First-principles data

1. bare 4H-SiC(112̄0), surface C atom (bonded to 3 Si, and to C of the adsorbate; level with the adsorbate-free surface's top heavy atom) beside reacted InMe3 (split into CH3In (on C and Si), CH3 (on Si) and CH3 (on C)), adsorbate coverage of 0.93 per nm²: r2SCAN+rVV10 (remark: other products may be lower) minimum bond distance r_min(C–Si) 1.88 angstrom, longest C–Si bond length 1.90 angstrom, C–C bond distance to the adsorbed species 1.54 angstrom